First-principles data

At the r2SCAN meta-GGA level, vacant O site near the boundary between non-crystalline Al2O3 and non-crystalline InGa3Zn2O8 (at a depth of 5.0 Å in amorphous InGa3Zn2O8 from interface 2, with 2 Ga and 2 Zn nearest neighbors) (remark: one site in one model; shallow levels aren't counted; a lower structure may be missing) shows a stable charge state across the a-InGa3Zn2O8 band gap of 2 e.

According to TASK, an O vacancy near the interface of amorphous HfO2 on amorphous InGa3Zn2O8 (0.1 Å into the amorphous HfO2 from interface 2) (remark: one site in one model; shallow levels aren't counted; the defect moves or rebonds away from this site; a lower structure may be missing) has a stable charge state across the a-InGa3Zn2O8 band gap of 2 e.